Simulation summary

Ca3Sn2GeTe6 (space group P1) was studied in AM05 (remark: doubtful: it includes the strain energy of another functional's geometry), where its ΔE_f equals -0.90 eV atom⁻¹.
PbSn2SiO8 (space group Cmmm) was studied in rMS-RPBEl (remark: doubtful: it includes the strain energy of another functional's geometry), where its ΔE_f equals -1.42 eV atom⁻¹.
Within OFR2, Ta2PbBa3O9 (space group P-3m1) is found to have a ΔE_f of -2.83 eV atom⁻¹.
LuMg3 (space group Fm-3m) was studied in r2SCAN, where its ΔE_f equals -0.03 eV atom⁻¹.
Within WC, RuPdNi2Si2 (space group P4mm) is found to have a ΔE_f of -0.58 eV atom⁻¹.
trilithium phosphate (space group I-42m) was studied in GAM, where its ΔE_f equals -2.21 eV atom⁻¹. Experiment gives Li3PO4 (phase not stated) a formation enthalpy of -2095.8 kJ/mol (298.15 K).
Within HSE06, MoTi3C2N2 (space group Cmmm) (remark: doubtful: it includes the strain energy of another functional's geometry) is found to have a ΔE_f of -1.15 eV atom⁻¹.
InZnZrHf (space group I4/mmm) was studied in LDA (remark: doubtful: it includes the strain energy of another functional's geometry), where its ΔE_f equals -0.28 eV atom⁻¹.